DFT results

compound	symmetry	system	method	scalar surface stress ½ Tr f (positive if tensile) [N/m]
RhZrP	Pnma, No. 62	(210) slab, terminated by P over Zr	r2SCAN	1.9
Ir2MgO6	P42/mnm, No. 136	(100) slab, terminated by 3 O over MgIr2	r2SCAN	1.3
C10H8ClMnN3O2	P-1, No. 2	(100) slab, terminated by 2 H over H	r2SCAN+rVV10	0.0
Sc2Se3	C2/m	(131) surface, ending in Sc2Se3 over Sc2Se3	r2SCAN	0.9
Sc6CoSb2	P-62m	(10-10) surface, ending in Sc over Sb	r2SCAN	0.0
V2TaMnO8	Cmmm, No. 65	(100) slab, terminated by 2 O over MnTaV2O4	r2SCAN	4.0
NiCrP	Pnma, No. 62	(001) slab, terminated by Cr over P	r2SCAN	1.3
full-Heusler AlMnCo2	-	(111) slab, terminated by half a plane of Mn over Co	r2SCAN	-0.3